KNd₂AgS₄ (potassium neodymium silver sulfide) (space group No. 63)
functional: r2SCAN+rVV10
volumetric mass density: 4.61 g/cm3
ΔE vs. competing phases: 12 meV atom⁻¹

Tl₃VSe₂S₂ (space group No. 42)
functional: G₀W₀@r2SCAN (with r2SCAN's spin-orbit coupling added)
theoretical direct QP gap (G₀W₀+SOC): 2.25 eV
smallest vertical gap minus band gap by single-shot GW including spin-orbit effects: 0.00 eV

HfSe₂ (hafnium selenide) (space group No. 164), substitutional Cl impurity at the Se site (ClSe)
functional: a hydrogen-like model (on r2SCAN+rVV10's band mass)
remark: a hydrogen-like estimate
donor CTL below the CB minimum: 0.01 eV
deepest defect transition level, from the nearer of the VBM and CBM: 0.01 eV

HgS2O7 (space group P21/c)
functional: r2SCAN
volumetric mass density: 4.44 g/cm3
ΔE vs. competing phases: -26 meV atom⁻¹
atomisation energy per atom: 3.78 eV atom⁻¹

Mg₇Zn₁₆GeS₂₄ (space group No. 6)
functional: r2SCANh
volume per atom: 21 Å3/atom

Fe-Sn compound Fe₅Sn (space group No. 65)
functional: r2SCAN
maximum magnetic moment on an individual atom: 2.90 Bohr magnetons
net magnetization: 1.93 T
magnitude of the spin polarization at the Fermi level: 52 %
FM stabilisation energy against the most favourable competing order: 105 meV per magnetic atom

Ca₂AuP (calcium gold phosphide) (space group No. 11)
functional: r2SCAN+rVV10
bulk modulus K: 60 GPa

Cs2NbSeBr5 (space group I4mm)
functional: HSE06+D3
volume per atom: 33 Å3/atom

AgSn₂Se₃ (silver tin selenide) (space group No. 12), (1 0 0) slab
functional: r2SCAN+rVV10
surface energy σ: 0.5 J/m²

KLaPdO₃ (potassium lanthanum palladium oxide) (space group No. 12)
functional: r2SCAN
electronic contribution to the dielectric constant: 5.15
lowest optical phonon frequency at Γ: 87 cm-1
highest Γ-point phonon frequency including LO–TO splitting: 689 cm-1

Y3Ga5O12 (space group Ia-3d), interstitial O
functional: r2SCAN, against HSE06's band edges
donor CTL below the CB minimum: 4.17 eV
defect acceptor level above the valence band edge: 3.37 eV
deepest defect transition level, from the nearer of the VBM and CBM: 1.98 eV

Hf₂AuN (hafnium gold nitride) (space group No. 194)
functional: r2SCAN
bulk modulus K: 190 GPa

hexagonal WC (space group P-6m2), dilute Au solute
functional: r2SCAN
solution energy of Au on the W site: 5.27 eV
ΔH_sol(Au on W site) at saturation: 5.27 eV
Au_W defect relaxation volume ΔV_rel: 3.1 Å^3
binding energy between a vacancy and substitutional gold on the tungsten site: 1.46 eV

weberite-type Na₂ZnAlF₇
functional: r2SCAN
enthalpy of formation: -3.2 eV atom⁻¹

barite-type BaSeO₄, (2 1 0) slab, atoms: as cut
functional: G₀W₀@r2SCAN, with the vacuum from r2SCAN
G0W0 ionization potential: 9.35 eV
depth of the G0W0 quasiparticle conduction band edge below the vacuum level: 1.85 eV

La₃BiO (lanthanum bismuth oxide) (space group No. 221), (1 0 0) slab
functional: r2SCAN+rVV10
surface energy σ: 0.8 J/m²

Ag₃Ge₅P₆ (space group No. 217), H interstitial (Hᵢ)
functional: the study of a defect (r2SCAN, against HSE06's band edges)
defect formation energy (DFE) with EF at the center of the band gap, under defect-favoring growth conditions: 1.37 eV

wurtzite GaSb (space group P63mc)
functional: r2SCAN+rVV10
volumetric mass density: 5.60 g/cm3
ΔE vs. competing phases: 12 meV atom⁻¹
atomisation energy per atom: 3.11 eV atom⁻¹
expt.: GaSb (F-43m): density = 5.619 g/cm³ (single crystal, 293 K); GaSb (sphalerite, F-43m): cohesive energy = 138.4 kcal/mol (heat of atomization from formation and evaporation heats)

Pr2C2S (space group C2/c)
functional: r2SCAN+rVV10
enthalpy of formation: -1.1 eV atom⁻¹

Fe-Au compound Fe₇Au (space group No. 229), (1 1 0) slab
functional: r2SCAN
electron work function: 4.1 eV

NaZr2(PO4)3 (space group R-3c)
functional: r2SCAN
energy of the self-trapped electron level below the conduction band edge: 1.99 eV
stabilization energy due to electron self-trapping: 0.86 eV
Zr-centered electron polaron level depth: 1.99 eV

MgSnF₆ (magnesium tin fluoride) (space group No. 148), (011̄2) slab
functional: HSE06, as a correction to r2SCAN+rVV10
ionisation potential at the HSE06 level: 12.56 eV
EA (HSE06, most stable surface): 4.74 eV

SrY₂O (strontium yttrium oxide) (space group No. 166), (112̄6) slab
functional: r2SCAN
electron work function: 2.6 eV

CuC₄NH₃I (space group No. 2)
functional: r2SCAN
volume per atom: 13 Å3/atom

BaCa₂Si₃O₉ (space group No. 2)
functional: HSE06
theoretical minimum direct band gap: 6.50 eV
volumetric mass density: 3.68 g/cm3
ΔE vs. competing phases: 4 meV atom⁻¹
expt.: density = 3.67 g/cm³ (walstromite, given as specific gravity)

HfTaN2 (space group P4/mmm), (110) surface
functional: r2SCAN
surface energy σ: 1.4 J/m²

Ca16Mg7MnBi16 (space group P1)
functional: r2SCAN+rVV10
volume per atom: 31 Å3/atom

BiInS₂ (bismuth indium sulfide) (space group No. 166)
functional: r2SCAN
magnetic moment: 0.0 μ_B/atom

Ni₉GaB₈ (nickel gallium boride) (space group No. 63), (1 0 0) slab, without spin polarization
functional: r2SCAN
surface energy σ: 2.0 J/m²

PrGeSi (space group Imma), (001) surface
functional: r2SCAN
electron work function: 4.4 eV

Zn₃BeTe₄ (zinc beryllium telluride) (space group No. 215)
functional: r2SCAN+rVV10
elastic shear modulus: 28 GPa
Young's modulus (Y): 72 GPa

TiVO₃ (titanium vanadium oxide) (space group No. 161), (112̄0) slab
functional: r2SCAN
molecular N₂ adsorption energy (DFT, r2SCAN): -0.79 eV